r2SCAN+D3 gives CdIn2S4 (Fd-3m) an electronic permittivity of 6.34. Experiment gives it an electronic permittivity of 6.5.
r2SCAN+D3 gives wurtzite CdS (P6_3mc) an electronic permittivity of 5.39. When it is measured, the electronic permittivity is 5.32.
PBE predicts that wurtzite GaN has an electronic permittivity of 6.01. Experimentally, it has an electronic permittivity of 5.35.
PBEsol gives cubic BaZrO3 (Pm-3m) an electronic permittivity of 4.93. As measured, BaZrO3 (Pm-3m) has an electronic permittivity of 4.